1. W(110), with half a layer of O in threefold hollows (2×1), reaction Hf(NMe2)4 → Hf(NMe2)3* + NMe2* (Hf(NMe2)4 = tetrakis(dimethylamido)hafnium) at a full inhibitor layer of aniline (bound by aniline → C6H6N* + ½ H2; 3.5 per nm²), 1.70 nm² cell: r2SCAN+rVV10 (remark: not checked against measurements; from a constrained structure, not a true saddle; the inhibitors move aside, over an unknown barrier) energy of the transition state with respect to the separated reactants 1.56 eV, surface reaction barrier starting from the adsorbed state 2.22 eV
2. clean TiN (100) facet, reaction [C12H28NSi]* + Ru(EtCp)2 → EtCp* + [C12H28NSi]Ru(EtCp)* (Ru(EtCp)2 = bis(ethylcyclopentadienyl)ruthenium) at a full inhibitor layer of (dimethylamino)dimethyl(octyl)silane (bound by SiMe2(nOct)(NMe2) → SiC12H28N* + ½ H2; 1.1 per nm²), slab cell with a surface area of 1.78 nm²: rev-vdW-DF2//r2SCAN+rVV10 (remark: not checked against measurements; from a constrained structure, not a true saddle; its electronic state is in doubt) surface reaction barrier starting from the adsorbed state 5.33 eV